Computed values

r2SCAN+rVV10 gives SrPt3Si2 (P63/mmc) (remark: doubtful) a density of states within about 0.4 eV of the Fermi level of 0.400 states/eV per atom.
vdW-DF predicts that Ti6HfCN6 (R3m) has a density of states within about 0.4 eV of the Fermi level of 0.400 states/eV per atom.
DFT-HSE06 gives the neutral Ag vacancy (site 2 of 3) in Ag5Al (Cmmm) (calculated in a cell of 36 atoms) a density of states within about 0.4 eV of the Fermi level of 0.258 states/eV per atom.
DFT-r2SCAN gives the neutral Mo vacancy in NbMo2Pt (P42/mmc) (calculated in a cell of 32 atoms) a density of states within about 0.4 eV of the Fermi level of 1.015 states/eV per atom.
TM gives Nb4GaC2 (R-3m) a density of states within about 0.4 eV of the Fermi level of 0.447 states/eV per atom.
rVV10 gives a Si-on-Se substitution (site 4 of 4) in 4Ha-niobium(IV) selenide (3.12% Si substitution) (remark: doubtful: the cells may differ in a second way, such as a distortion that only some of them made, so their differences needn't come from the stated change) a density of states within about 0.4 eV of the Fermi level of 0.689 states/eV per atom.
r2SCAN+SOC predicts that an Ag-on-Pd substitution in La2Pd2In (P4/mbm) (1-in-12 replacement) has a density of states within about 0.4 eV of the Fermi level of 0.634 states/eV per atom.
HISS predicts that a Co-on-Ni substitution in MgNi2P2 (I4/mmm) (1-in-10 replacement) has a density of states within about 0.4 eV of the Fermi level of 0.296 states/eV per atom.
DFT-r2SCAN predicts that AuSn3Sb2 (I4/mmm) has a density of states within about 0.4 eV of the Fermi level of 0.427 states/eV per atom.
DFT-r2SCAN predicts that Pt5SnSb (P4/mmm) has a density of states within about 0.4 eV of the Fermi level of 0.358 states/eV per atom.
SOGGA predicts that an Al-on-Ge substitution in W3MoGe2Si6 (C2/m) (16.7% Al substitution) has a density of states within about 0.4 eV of the Fermi level of 0.189 states/eV per atom.
mBEEF gives WPt9Cu2 (P4/mmm) a density of states within about 0.4 eV of the Fermi level of 0.862 states/eV per atom.
DFT-r2SCAN predicts that LaInAl (P-6m2) has a density of states within about 0.4 eV of the Fermi level of 0.490 states/eV per atom.
DFT-HSE06 predicts that SrPdRhGe2 (P4/nmm) has a density of states within about 0.4 eV of the Fermi level of 0.337 states/eV per atom.
DFT-HSE06 predicts that a neutral Sr-on-La antisite (site 2 of 3) in SrLa3Au4 (P4/mmm) (32-atom cell) has a density of states within about 0.4 eV of the Fermi level of 0.619 states/eV per atom.
EV93 gives Fe2Pt3 (Fdd2) a density of states within about 0.4 eV of the Fermi level of 0.788 states/eV per atom, a spin polarisation near the Fermi level of -53.65 % and a largest spin moment on one atom of 3.140 μB.